Calculated properties

compound, space group, functional, result
AgMg2GaSe4, Pmn21, "the study of doping limits (r²SCAN, against HSE06's band edges)", p-type doping limit above the VBM 0.72 eV; CBM energy minus n-type Fermi-level pinning energy 0.55 eV; minimum of the electron and hole doping limits 0.55 eV
CaMgSe2, "R-3m, #166", "the study of doping limits (r²SCAN, against HSE06's band edges)", p-type doping limit above the VBM -0.26 eV; CBM energy minus n-type Fermi-level pinning energy 0.43 eV; larger of the doping-limit offsets EC − E_lim(n) and E_lim(p) − EV 0.43 eV
In3AlO6, R3, "the study of doping limits (r²SCAN, against HSE06's band edges)", p-type doping limit above the VBM 1.14 eV; CBM energy minus n-type Fermi-level pinning energy -1.10 eV
CaSb3S3Br5, "Pm, #6", "the study of doping limits (r²SCAN+rVV10, against HSE06's band edges)", p-type doping limit above the VBM 1.52 eV; CBM energy minus n-type Fermi-level pinning energy 0.73 eV; minimum of the electron and hole doping limits 0.73 eV
Cu3PSe4, I-42m, "the study of doping limits (r²SCAN, against HSE06's band edges)", p-type doping limit above the VBM -0.98 eV; CBM energy minus n-type Fermi-level pinning energy 0.51 eV
K3Na3Be4Zn2P6, C2/m, "the study of doping limits (r²SCAN, against HSE06's band edges)", p-type doping limit above the VBM -0.33 eV; CBM energy minus n-type Fermi-level pinning energy -0.14 eV; larger of the doping-limit offsets EC − E_lim(n) and E_lim(p) − EV -0.14 eV
Cu2SiTe3, "Cc, #9", "the study of doping limits (r²SCAN+rVV10, against HSE06's band edges)", p-type doping limit above the VBM -0.73 eV; CBM energy minus n-type Fermi-level pinning energy 0.63 eV
NiPt2P6, "Pbca, #61", "the study of doping limits (r²SCAN, against HSE06's band edges)", p-type doping limit above the VBM -0.43 eV; CBM energy minus n-type Fermi-level pinning energy -2.41 eV
Cu2Al2Si5Se6S4, "C2, #5", "the study of doping limits (r²SCAN+rVV10, against HSE06's band edges)", p-type doping limit above the VBM 0.82 eV; CBM energy minus n-type Fermi-level pinning energy 0.67 eV; minimum of the electron and hole doping limits 0.67 eV
TeO3, R-3c, "the study of doping limits (r²SCAN, against HSE06's band edges)", p-type doping limit above the VBM 1.03 eV; CBM energy minus n-type Fermi-level pinning energy -2.05 eV
germanium disulfide (GeS2), "P42/nmc, #137", "the study of doping limits (r²SCAN+rVV10, against HSE06's band edges)", p-type doping limit above the VBM -0.78 eV; CBM energy minus n-type Fermi-level pinning energy -0.33 eV; larger of the doping-limit offsets EC − E_lim(n) and E_lim(p) − EV -0.33 eV
YCu3I6, "Pmn21, #31", "the study of doping limits (r²SCAN+rVV10, against HSE06's band edges)", p-type doping limit above the VBM 0.42 eV; CBM energy minus n-type Fermi-level pinning energy 1.49 eV